Computed values

Compound & Space group & System & Theory & Remark & Result \\
\hline
WC-type MoN & P-6m2 & Sc substituting for Mo, 5.56% Sc & HSE12s & - & density of states within about 0.4 eV of the Fermi level 0.431 states/eV per atom \\
In₄GaAlP₆ & P3m1, no. 156 & neutral phosphorus vacancy (site 4 of 6), 48-atom cell & r²SCAN & doubtful & net spin moment of the cell 0.333 μB; largest spin moment on one atom 0.052 μB \\
MoCuAl₄ & P4/mmm, no. 123 & - & r²SCAN & - & lattice constant a 3.953 Å; lattice constant c 6.535 Å; density 4.349 g/cm³; mean distance to the nearest neighbour 2.514 Å; shortest distance between two atoms 2.488 Å \\
SrYAu₂Zn₂ (112̄0) & P3̄m1, no. 164 & 9.1 Å film & HSEsol & - & work function 3.3 eV \\
C15 EuPt₂ & - & - & r²SCAN & - & energy of formation -1.1 eV per atom \\
ordered AlAs₀.₄Sb₀.₆ (010) & Cm, no. 8 & 4.2 Å film & HSE & - & ionization potential 5.7 eV \\
Be₂Zn₃Se₅ (112̄0) & R3m, no. 160 & 7.7 Å film & sX-LDA & - & electron affinity 3.5 eV \\
Co₃Cu₂ & Cm, no. 8 & platinum-on-copper substitution (next to 10 Co and 2 Cu), 1 in 12 & GGA-PBEsol & - & substitution energy -0.6 eV \\
Na₅NpO₆ & C2/m, no. 12 & magnesium-on-sodium substitution (site 3 of 3), 1 in 15 & MACE-MPA-0 (machine-learned potential) & - & substitution energy -2.3 eV \\
AgAl (001) & P2₁/m, no. 11 & 6.6 Å film & r²SCAN & - & mean distance to the nearest neighbour 2.668 Å; distance between the film's outermost nuclei 5.338 Å; shortest distance between two atoms 2.636 Å \\
CdZn₂S₃ & R3m, no. 160 & neutral sulfur vacancy (next to 1 Cd and 3 Zn), 24-atom cell, from the pure elements & LDA & doubtful: it includes the strain energy of another functional's geometry & defect formation energy 4.5 eV \\
HfPo & Fm-3m & (001) surface, 5.9 Å film & PBEsol+SOC & doubtful & density of states within about 0.2 eV of the Fermi level 0.963 states/eV per atom \\